First-principles data

zinc-blende InP in F-43m, B on In's site next to interstitial H, charge +1, C3v symmetry, local vibrational mode: the highest of 10, mainly a stretch of P-H / r2SCAN / single-mode anharmonic fundamental ν01 2198 cm-1 / first overtone ν02 (anharmonic) 4250 cm-1 / ν_anh(0→1) with D replacing H 1607 cm-1 / anharmonic H/D frequency ratio 1.368 / relative anharmonic shift from the harmonic wavenumber -5.9 %
wurtzite BeO in P63mc, vacancy of Be next to interstitial H, charge -1, Cs symmetry, local vibrational mode: the highest of 3, mainly a stretch of O-H / r2SCAN / single-mode anharmonic fundamental ν01 2992 cm-1 / first overtone ν02 (anharmonic) 5725 cm-1 / ν_anh(0→1) with D replacing H 2228 cm-1 / anharmonic H/D frequency ratio 1.343 / relative anharmonic shift from the harmonic wavenumber -7.4 %